{"formula": "diamond cubic Si", "sg": "No. 227", "case": "Cᵢ-Oᵢ complex, charge +1, spin 1/2, about Cs symmetry, nucleus: Si with 4 Si at 2.32 to 2.36 Å, 3.38 Å from the atom with the most spin, mean of 2 alike", "xc": "HSE06 hybrid DFT", "remark": "sensitive to the k-mesh; rough, as it's sensitive to the k-mesh; the isotropic part lacks core polarization", "principal ²⁹Si hyperfine value (smallest in size) [MHz]": -36.4, "principal ²⁹Si hyperfine value (middle in size) [MHz]": -36.9, "principal ²⁹Si hyperfine value (largest in size) [MHz]": -53.8}